DFT results

| Crystal | System | Method | Remark | Result |
|---|---|---|---|---|
| fluorinated MgO(111), with 13.1 bridging F per nm², after replacing 3.3 O per nm² by 2 F each | reaction O(surface) + F2(g) → 2 F(surface) + 1/2 O2(g), 0.92 nm² cell | r2SCAN+rVV10 | not checked against measurements; a rebuilt layer, which a real surface needn't reach | mean energy change of the reaction on going from zero to this coverage -4.53 eV |
| bare Cu(111) | reaction HfCp(NMe2)3 → Hf(C5H5)(NMe2)2* + NMe2* (HfCp(NMe2)3 = (cyclopentadienyl)tris(dimethylamido)hafnium) at a full inhibitor layer of pyrrole (bound by pyrrole → C4H4N* + ½ H2; 4.0 per nm²), 1.48 nm² cell, gas at 10 Pa | transition-state theory on rev-vdW-DF2//r2SCAN+rVV10 | not checked against measurements; an unconfirmed saddle; the inhibitors move aside, over an unknown barrier; with estimated vibrations | base-10 logarithm of the unimolecular rate constant from the adsorbed state in s⁻¹ at 250 °C -4.5 |